Computed values

At the r2SCAN+rVV10 level, TaCrScO7 (space group C2/m, #12) shows a net magnetic moment of 0.00 μB per atom.
At the DFT-r2SCAN level, V2ZnSn2 (space group C2/m) shows a formation energy of 0.11 eV per atom.
According to DFT-r2SCAN, ZrPd2CoO6 (space group P-1, #2) has a volume of 11.3 Å³ per atom.
According to DFT-HSE06, Na21MgZr12O37N (space group Pm, #6) has a formation energy of -2.59 eV per atom.
According to DFT-r2SCAN, IrLaCl (space group P-3m1, #164) has a volume of 28.0 Å³ per atom.
According to r2SCAN+U, FeMn2YSr2O9 (space group P-3c1, #165) has a volume of 11.2 Å³ per atom.
According to r2SCAN+rVV10, Nb2VSe8S (space group P21/m) has a density of 5.91 g/cm³, an energy above competing phases of 32 meV/atom, a cohesive energy of 4.35 eV/atom and a states at Fermi level of 0.25 per eV per atom.
At the AFQMC on cohesion (against r2SCAN) level, monoclinic ZrO2 shows a correction by AFQMC to the cohesive energy of 0.14 eV per atom.
According to r2SCAN+rVV10, Ga2GeTe4 (space group Fd-3m, #227) has a net magnetic moment of 0.00 μB per atom.
At the r2SCAN+rVV10 level, Hf2VN4 (space group C2/m) shows a largest atomic moment of 0.49 μB, a magnetisation of 0.00 T and a lead of parallel spins over the best other order of -16 meV per magnetic atom.
According to DFT-r2SCAN, WSr2O4S (space group P-1, #2) has a density of 5.13 g/cm³, an energy above competing phases of 70 meV/atom and a cohesive energy of 5.95 eV/atom.
According to r2SCAN+rVV10, PtNiS2 (space group P4_2/mmc, #131) has a density of 7.66 g/cm³, an energy above competing phases of 94 meV/atom, a cohesive energy of 4.71 eV/atom and a states at Fermi level of 0.44 per eV per atom.
At the DFT-r2SCAN level, a (10-13)-oriented Co6CrTi3Si2 surface (space group P3m1, #156) shows a surface energy of 2.45 J/m².
At the r2SCAN+rVV10 level, GaCuSiP3 (space group Pnnm, #58) (no spin) shows a formation energy of -0.27 eV per atom.
According to DFT-r2SCAN, a (110)-oriented In6RhFe surface (space group Pmn2_1, #31) has a surface energy of 0.86 J/m².
According to r2SCAN+U, FrFe2Cl7 (space group P2/c) has a largest atomic moment of 3.98 μB, a magnetisation of 0.00 T and a lead of parallel spins over the best other order of -44 meV per magnetic atom.
At the DFT-r2SCAN level, CrNbAs2 (space group P-3m1, #164) shows a bulk modulus of 120 GPa.
According to DFT-r2SCAN, ThNiBa2O6 (space group P6_3/mmc, #194) has a shear modulus of 56 GPa and a Young's modulus of 145 GPa.
According to DFT-r2SCAN, W4MoSi (space group P4/nmm) has a shear modulus of 165.6 GPa and a Young's modulus of 418 GPa.
At the r2SCAN+U level, CuNi4O5 (space group I4/m) shows a formation energy of -1.10 eV per atom.
At the r2SCAN+U+rVV10 level, W2MoO7 (space group P1) shows a volume of 11.8 Å³ per atom.
At the DFT-r2SCAN level, V2AcLi2O6 (space group Pmma, #51) shows a density of 6.05 g/cm³, an energy above competing phases of 90 meV/atom and a cohesive energy of 5.81 eV/atom.
At the DFT-r2SCAN level, Ir2FeB (space group P6_3/mmc, #194) shows a net magnetic moment of 0.87 μB per atom.
At the DFT-r2SCAN level, Zn2PtRh (space group Fm-3m, #225) shows a shear modulus of 80 GPa and a Young's modulus of 211 GPa.